Relaxed structures from a DFT study of SiCl4 adsorbed on Si-terminated tetragonal WSi2(112) precovered with 7.2 N per nm²

They can include metastable forms and reference structures, such as a clean host or a free molecule. Learned potentials proposed many of the starting structures, and made any amorphous part.

A slab (Cl4N9Si61W24), relaxed in rev-vdW-DF2 with the first 48 atoms held:
98
Lattice="12.8777 0 0 -3.2607 9.6582 0 0 0 27.5" pbc="T T F"
Si 3.079 3.092 6
Si 9.518 3.092 6
Si -0.154 6.311 6
Si 6.285 6.311 6
Si 3.051 9.531 6
Si 9.49 9.531 6
Si 5.51 2.3 6.67
Si 11.949 2.3 6.67
Si 2.276 5.519 6.67
Si 8.715 5.519 6.67
Si -0.957 8.739 6.67
Si 5.482 8.739 6.67
W 1.479 1.485 7.322
W 7.918 1.485 7.322
W 4.685 4.705 7.322
W 11.124 4.705 7.322
W 1.451 7.924 7.322
W 7.89 7.924 7.322
Si 3.887 0.671 7.973
Si 10.326 0.671 7.973
Si 0.654 3.89 7.973
Si 7.093 3.89 7.973
Si 3.86 7.109 7.973
Si 10.299 7.109 7.973
Si 3.085 3.098 8.643
Si 9.524 3.098 8.643
Si -0.148 6.317 8.643
Si 6.29 6.317 8.643
Si 3.057 9.537 8.643
Si 9.496 9.537 8.643
W 5.493 2.283 9.294
W 11.932 2.283 9.294
W 2.26 5.503 9.294
W 8.699 5.503 9.294
W -0.973 8.722 9.294
W 5.465 8.722 9.294
Si 1.462 1.468 9.946
Si 7.901 1.468 9.946
Si 4.668 4.688 9.946
Si 11.107 4.688 9.946
Si 1.435 7.907 9.946
Si 7.874 7.907 9.946
Si 3.893 0.676 10.616
Si 10.332 0.676 10.616
Si 0.66 3.896 10.616
Si 7.099 3.896 10.616
Si 3.866 7.115 10.616
Si 10.304 7.115 10.616
W 9.47 9.511 11.249
W 3.088 3.097 11.263
W 9.539 3.076 11.349
W 6.28 6.298 11.262
W 3.02 9.557 11.334
W -0.157 6.306 11.377
Si 11.957 2.264 11.932
Si 5.488 2.357 11.869
Si 8.743 5.482 11.911
Si -0.981 8.72 11.932
Si 5.444 8.753 11.937
Si 2.286 5.522 11.952
Si 1.459 1.496 12.41
Si 4.716 4.774 12.546
Si 7.867 7.898 12.478
Si 7.976 1.538 12.704
Si 11.2 4.737 12.791
Si 1.496 7.989 12.773
W 10.357 0.582 13.23
W 3.77 0.766 13.2
W 0.721 3.866 13.204
W 7.119 3.93 13.209
W 10.273 7.156 13.219
W 3.907 7.162 13.254
Si 6.553 6.194 13.849
Si 6.187 0.363 13.939
Si 9.875 2.977 14.035
Si 2.712 2.79 14.079
Si -0.027 6.511 14.073
Si 9.101 9.119 14.138
Si 8.812 5.585 14.548
Si 2.701 5.386 14.619
Si -1.169 9.282 14.638
N 5.162 1.499 14.711
Si -0.193 2.087 14.714
Si 5.491 8.812 14.663
Si 5.306 3.232 14.812
N 8.656 3.888 14.799
N 5.497 7.073 14.799
N 3.756 8.813 14.764
N 10.969 1.992 14.905
N 0.97 5.367 14.877
N -1.159 7.55 14.861
N 0.554 0.489 15.087
N 3.661 3.874 15.094
Cl 6.665 5.246 17.508
Cl 3.64 6.71 17.65
Cl 6.429 8.579 17.717
Si 5.575 6.797 18.266
Cl 5.626 6.686 20.299

A slab (Cl4N9Si61W24), relaxed in rev-vdW-DF2 with the first 48 atoms held:
98
Lattice="12.8777 0 0 -3.2607 9.6582 0 0 0 27.5" pbc="T T F"
Si 3.079 3.092 6
Si 9.518 3.092 6
Si -0.154 6.311 6
Si 6.285 6.311 6
Si 3.051 9.531 6
Si 9.49 9.531 6
Si 5.51 2.3 6.67
Si 11.949 2.3 6.67
Si 2.276 5.519 6.67
Si 8.715 5.519 6.67
Si -0.957 8.739 6.67
Si 5.482 8.739 6.67
W 1.479 1.485 7.322
W 7.918 1.485 7.322
W 4.685 4.705 7.322
W 11.124 4.705 7.322
W 1.451 7.924 7.322
W 7.89 7.924 7.322
Si 3.887 0.671 7.973
Si 10.326 0.671 7.973
Si 0.654 3.89 7.973
Si 7.093 3.89 7.973
Si 3.86 7.109 7.973
Si 10.299 7.109 7.973
Si 3.085 3.098 8.643
Si 9.524 3.098 8.643
Si -0.148 6.317 8.643
Si 6.29 6.317 8.643
Si 3.057 9.537 8.643
Si 9.496 9.537 8.643
W 5.493 2.283 9.294
W 11.932 2.283 9.294
W 2.26 5.503 9.294
W 8.699 5.503 9.294
W -0.973 8.722 9.294
W 5.465 8.722 9.294
Si 1.462 1.468 9.946
Si 7.901 1.468 9.946
Si 4.668 4.688 9.946
Si 11.107 4.688 9.946
Si 1.435 7.907 9.946
Si 7.874 7.907 9.946
Si 3.893 0.676 10.616
Si 10.332 0.676 10.616
Si 0.66 3.896 10.616
Si 7.099 3.896 10.616
Si 3.866 7.115 10.616
Si 10.304 7.115 10.616
W 3.088 3.096 11.264
W 9.539 3.075 11.346
W 6.279 6.299 11.264
W 9.47 9.511 11.25
W 3.02 9.556 11.335
W -0.156 6.306 11.376
Si 11.958 2.264 11.93
Si 5.488 2.358 11.868
Si 8.743 5.484 11.91
Si -0.981 8.72 11.93
Si 5.443 8.752 11.939
Si 2.287 5.522 11.953
Si 1.459 1.496 12.412
Si 4.717 4.774 12.547
Si 7.866 7.897 12.48
Si 7.976 1.538 12.704
Si 11.202 4.74 12.789
Si 1.495 7.988 12.773
W 10.358 0.582 13.233
W 3.769 0.766 13.201
W 0.723 3.867 13.204
W 7.118 3.932 13.204
W 10.275 7.158 13.219
W 3.905 7.162 13.262
Si 6.192 0.366 13.936
Si 6.55 6.193 13.857
Si 9.879 2.982 14.021
Si 2.714 2.79 14.081
Si -0.029 6.514 14.075
Si 9.102 9.12 14.137
Si 8.81 5.589 14.541
Si 2.695 5.379 14.615
Si -1.17 9.285 14.639
N 5.159 1.498 14.704
Si -0.192 2.09 14.717
Si 5.489 8.808 14.672
Si 5.312 3.232 14.816
N 8.653 3.889 14.779
N 5.5 7.07 14.817
N 3.753 8.812 14.764
N 10.968 1.994 14.894
N 0.964 5.365 14.878
N -1.161 7.552 14.862
N 0.554 0.491 15.087
N 3.665 3.873 15.096
Cl 7.922 1.73 17.227
Cl 6.883 4.893 17.536
Cl 10.153 4.206 17.773
Si 8.274 3.516 18.145
Cl 8.067 3.253 20.154

A slab (Cl4N9Si61W24), relaxed in rev-vdW-DF2 with the first 48 atoms held:
98
Lattice="12.8777 0 0 -3.2607 9.6582 0 0 0 27.5" pbc="T T F"
Si 3.079 3.092 6
Si 9.518 3.092 6
Si -0.154 6.311 6
Si 6.285 6.311 6
Si 3.051 9.531 6
Si 9.49 9.531 6
Si 5.51 2.3 6.67
Si 11.949 2.3 6.67
Si 2.276 5.519 6.67
Si 8.715 5.519 6.67
Si -0.957 8.739 6.67
Si 5.482 8.739 6.67
W 1.479 1.485 7.322
W 7.918 1.485 7.322
W 4.685 4.705 7.322
W 11.124 4.705 7.322
W 1.451 7.924 7.322
W 7.89 7.924 7.322
Si 3.887 0.671 7.973
Si 10.326 0.671 7.973
Si 0.654 3.89 7.973
Si 7.093 3.89 7.973
Si 3.86 7.109 7.973
Si 10.299 7.109 7.973
Si 3.085 3.098 8.643
Si 9.524 3.098 8.643
Si -0.148 6.317 8.643
Si 6.29 6.317 8.643
Si 3.057 9.537 8.643
Si 9.496 9.537 8.643
W 5.493 2.283 9.294
W 11.932 2.283 9.294
W 2.26 5.503 9.294
W 8.699 5.503 9.294
W -0.973 8.722 9.294
W 5.465 8.722 9.294
Si 1.462 1.468 9.946
Si 7.901 1.468 9.946
Si 4.668 4.688 9.946
Si 11.107 4.688 9.946
Si 1.435 7.907 9.946
Si 7.874 7.907 9.946
Si 3.893 0.676 10.616
Si 10.332 0.676 10.616
Si 0.66 3.896 10.616
Si 7.099 3.896 10.616
Si 3.866 7.115 10.616
Si 10.304 7.115 10.616
W 3.06 3.071 11.249
W 9.487 3.117 11.332
W -0.133 6.295 11.349
W 6.292 6.316 11.259
W 9.485 9.519 11.263
W 3.05 9.527 11.376
Si 5.486 2.282 11.931
Si 11.911 2.313 11.938
Si 2.284 5.481 11.935
Si 8.691 5.579 11.869
Si -0.929 8.703 11.913
Si 5.493 8.741 11.952
Si 4.668 4.714 12.41
Si 1.455 1.458 12.481
Si 7.922 7.993 12.543
Si 11.182 4.758 12.705
Si 7.962 1.549 12.771
Si 1.529 7.958 12.791
W 3.863 0.718 13.22
W 0.686 3.802 13.231
W 6.979 3.986 13.202
W 3.929 7.085 13.201
W 10.318 7.152 13.204
W 10.372 0.723 13.259
Si 9.396 3.583 13.933
Si -3.125 9.41 13.859
Si 0.198 6.201 14.031
Si 6.435 0.074 14.074
Si 2.693 2.683 14.132
Si 5.919 6.008 14.08
Si 5.3 2.852 14.644
Si 5.898 8.595 14.605
Si -0.864 8.806 14.55
Si 11.954 2.37 14.668
N 8.371 4.711 14.718
Si 3.003 5.308 14.708
N 11.965 0.632 14.819
N 10.217 2.367 14.755
Si 8.516 6.446 14.809
N -1.022 7.109 14.798
N 5.306 1.118 14.861
N 1.288 5.217 14.909
N 4.168 8.586 14.878
N 3.758 3.712 15.086
N 6.872 7.093 15.09
Cl -1.108 4.626 17.222
Cl 9.152 6.616 17.693
Cl 8.766 3.307 17.905
Si 10.038 4.84 18.262
Cl 10.441 4.973 20.251

A slab (Cl4N9Si61W24), relaxed in rev-vdW-DF2 with the first 48 atoms held:
98
Lattice="12.8777 0 0 -3.2607 9.6582 0 0 0 27.5" pbc="T T F"
Si 3.079 3.092 6
Si 9.518 3.092 6
Si -0.154 6.311 6
Si 6.285 6.311 6
Si 3.051 9.531 6
Si 9.49 9.531 6
Si 5.51 2.3 6.67
Si 11.949 2.3 6.67
Si 2.276 5.519 6.67
Si 8.715 5.519 6.67
Si -0.957 8.739 6.67
Si 5.482 8.739 6.67
W 1.479 1.485 7.322
W 7.918 1.485 7.322
W 4.685 4.705 7.322
W 11.124 4.705 7.322
W 1.451 7.924 7.322
W 7.89 7.924 7.322
Si 3.887 0.671 7.973
Si 10.326 0.671 7.973
Si 0.654 3.89 7.973
Si 7.093 3.89 7.973
Si 3.86 7.109 7.973
Si 10.299 7.109 7.973
Si 3.085 3.098 8.643
Si 9.524 3.098 8.643
Si -0.148 6.317 8.643
Si 6.29 6.317 8.643
Si 3.057 9.537 8.643
Si 9.496 9.537 8.643
W 5.493 2.283 9.294
W 11.932 2.283 9.294
W 2.26 5.503 9.294
W 8.699 5.503 9.294
W -0.973 8.722 9.294
W 5.465 8.722 9.294
Si 1.462 1.468 9.946
Si 7.901 1.468 9.946
Si 4.668 4.688 9.946
Si 11.107 4.688 9.946
Si 1.435 7.907 9.946
Si 7.874 7.907 9.946
Si 3.893 0.676 10.616
Si 10.332 0.676 10.616
Si 0.66 3.896 10.616
Si 7.099 3.896 10.616
Si 3.866 7.115 10.616
Si 10.304 7.115 10.616
W 3.058 3.073 11.25
W 9.487 3.117 11.334
W -0.134 6.295 11.348
W 6.294 6.316 11.264
W 9.485 9.518 11.264
W 3.05 9.525 11.373
Si 5.486 2.281 11.931
Si 11.911 2.313 11.938
Si 2.285 5.484 11.93
Si 8.694 5.577 11.869
Si -0.931 8.702 11.913
Si 5.495 8.742 11.949
Si 4.665 4.714 12.41
Si 1.454 1.458 12.48
Si 7.925 7.994 12.549
Si 11.183 4.757 12.704
Si 7.965 1.551 12.773
Si 1.527 7.958 12.788
W 3.862 0.718 13.215
W 0.685 3.801 13.234
W 6.976 3.984 13.2
W 3.928 7.087 13.203
W 10.325 7.15 13.212
W 10.375 0.724 13.261
Si 9.397 3.586 13.938
Si -3.111 9.414 13.862
Si 0.208 6.199 14.028
Si 6.443 0.072 14.059
Si 2.692 2.679 14.136
Si 5.917 6.007 14.079
Si 5.301 2.841 14.637
Si 5.91 8.604 14.618
Si -0.851 8.805 14.562
Si 11.956 2.371 14.674
N 8.367 4.718 14.71
Si 3.023 5.309 14.717
N 11.969 0.633 14.812
N 5.3 1.103 14.847
N 10.22 2.372 14.763
Si 8.512 6.451 14.815
N -1.014 7.106 14.79
N 1.305 5.213 14.895
N 4.178 8.584 14.863
N 3.765 3.709 15.081
N 6.865 7.092 15.095
Cl 1.609 8.058 17.111
Cl 6.863 1.018 17.824
Cl 3.532 1.367 17.828
Si 5.086 0.102 18.215
Cl 1.779 9.254 20.188

A slab (N9Si60W24), relaxed in rev-vdW-DF2 with the first 48 atoms held:
93
Lattice="12.8777 0 0 -3.2607 9.6582 0 0 0 27.5" pbc="T T F"
Si 3.079 3.092 6
Si 9.518 3.092 6
Si -0.154 6.311 6
Si 6.285 6.311 6
Si 3.051 9.531 6
Si 9.49 9.531 6
Si 5.51 2.3 6.67
Si 11.949 2.3 6.67
Si 2.276 5.519 6.67
Si 8.715 5.519 6.67
Si -0.957 8.739 6.67
Si 5.482 8.739 6.67
W 1.479 1.485 7.322
W 7.918 1.485 7.322
W 4.685 4.705 7.322
W 11.124 4.705 7.322
W 1.451 7.924 7.322
W 7.89 7.924 7.322
Si 3.887 0.671 7.973
Si 10.326 0.671 7.973
Si 0.654 3.89 7.973
Si 7.093 3.89 7.973
Si 3.86 7.109 7.973
Si 10.299 7.109 7.973
Si 3.085 3.098 8.643
Si 9.524 3.098 8.643
Si -0.148 6.317 8.643
Si 6.29 6.317 8.643
Si 3.057 9.537 8.643
Si 9.496 9.537 8.643
W 5.493 2.283 9.294
W 11.932 2.283 9.294
W 2.26 5.503 9.294
W 8.699 5.503 9.294
W -0.973 8.722 9.294
W 5.465 8.722 9.294
Si 1.462 1.468 9.946
Si 7.901 1.468 9.946
Si 4.668 4.688 9.946
Si 11.107 4.688 9.946
Si 1.435 7.907 9.946
Si 7.874 7.907 9.946
Si 3.893 0.676 10.616
Si 10.332 0.676 10.616
Si 0.66 3.896 10.616
Si 7.099 3.896 10.616
Si 3.866 7.115 10.616
Si 10.304 7.115 10.616
W 3.089 3.097 11.264
W 9.538 3.076 11.348
W 6.279 6.298 11.264
W 9.47 9.511 11.25
W 3.02 9.556 11.333
W -0.156 6.306 11.375
Si 11.956 2.264 11.929
Si 5.489 2.358 11.868
Si 8.742 5.483 11.912
Si -0.98 8.72 11.93
Si 5.444 8.752 11.938
Si 2.287 5.522 11.951
Si 1.459 1.495 12.41
Si 4.718 4.774 12.548
Si 7.867 7.897 12.481
Si 7.978 1.538 12.705
Si 11.2 4.739 12.787
Si 1.496 7.988 12.772
W 10.358 0.582 13.233
W 3.769 0.766 13.198
W 0.722 3.867 13.202
W 7.12 3.931 13.212
W 10.275 7.157 13.218
W 3.907 7.162 13.261
Si 6.19 0.365 13.935
Si 6.554 6.194 13.858
Si 9.88 2.98 14.029
Si 2.712 2.789 14.077
Si -0.029 6.514 14.071
Si 9.104 9.12 14.134
Si 2.695 5.381 14.615
Si 8.816 5.587 14.552
Si -1.167 9.285 14.639
N 5.161 1.5 14.705
Si -0.186 2.09 14.715
Si 5.489 8.81 14.672
Si 5.304 3.233 14.815
N 8.661 3.889 14.794
N 5.501 7.072 14.812
N 3.753 8.811 14.76
N 10.976 1.994 14.894
N 0.964 5.365 14.872
N -1.159 7.553 14.859
N 0.557 0.49 15.084
N 3.658 3.873 15.094
